Task: estimate the DFT-r2SCAN result for rhombohedral SrBa2TeO6 in #148.
Answer: density 6.12 g/cm³, energy relative to the most stable decomposition products -45 meV atom⁻¹ and cohesive energy of the solid 5.08 eV atom⁻¹

Q: What does r2SCAN+rVV10 give for orthorhombic ZnNi3La3 in #63?
A: The elongation of the Wulff shape is 1.2, the flatness of the equilibrium crystal habit is 1.01, the proportion of the equilibrium particle surface occupied by the dominant facet type is 19.2 %, the Wulff-shape surface energy Σγ_hkl A_hkl/ΣA_hkl is 1.13 J/m2, the E_form (5 nm NP) is -0.114 eV atom⁻¹ and the particle sphericity from the Wulff construction is 0.95.

Q: What does r2SCAN+rVV10 give for the (11-20) surface of La5CuBi3 in P63/mcm?
A: The workfunction is 3.4 eV.

Q: What does DFT-r2SCAN give for Ba3SrRu2O9 in C2/c?
A: The formation enthalpy is -2.3 eV atom⁻¹.